RPBE gives a (10-10)-oriented surface of trigonal Pb3S2Se in P-3m1 (14.6 Å thick layer) an electron affinity of 3.77 eV.

GGA-PBEsol gives tetragonal BaPd2PAs in P4/mmm (remark: doubtful) a density of states within about 0.4 eV of the Fermi level of 0.436 states/eV per atom.

GGA-PBE predicts that a neutral S-on-Se antisite in a sheet of Mo3Se2S4 (36-atom cell) (remark: doubtful) has an ionization energy of 5.70 eV.

GGA-PBE predicts that GeC3 in P-4m2 has a bulk modulus of 255 GPa.